DFT results

Crystal  Symmetry  Case  Theory  Result
CoCuIn₂Li₄  R3m  -  RPBE  net magnetic moment 0.05 μB/atom
cesium strontium bromide  Pm3̄m  on the lattice of CsCaBr3  HSE06@PBE  theoretical smallest direct gap 5.857 eV